1. BeCd3S2Te2 [R3m, no. 160]: HISS V/N 26.6 Å3/atom
2. PbGe3Te4 [R3m, no. 160], at 2 GPa: HSE06 calculated band gap 0.78 eV
3. CuAlS2 [Fdd2, no. 43]: HSEsol calculated band gap 3.10 eV; vs measured: CuAlS2 (chalcopyrite, I-42d): band gap = 3.49 eV (direct)
4. W3MoS8 [Imm2, no. 44], at 4 GPa: MACE-MPA-0+D3(BJ) (machine-learned potential) V/N 16.9 Å3/atom
5. Zr6Al2BC [R-3m]: PET-OMat-S (machine-learned potential) V/N 19.1 Å3/atom
6. ScSb2 [P4/nmm, no. 129]: HSE06 electronic DOS in a window of about ±0.4 eV centered on the Fermi energy 0.466 states/eV per atom, highest Γ-point phonon frequency of the simulation cell 210.4 cm-1
7. VCoCd2 [P4/mmm, no. 123]: PBEsol V/N 15.9 Å3/atom
8. Ga2TeS [P-6m2], P3m1 order with 0% unlike pairs: rev-vdW-DF2 formation energy per atom -0.46 eV/atom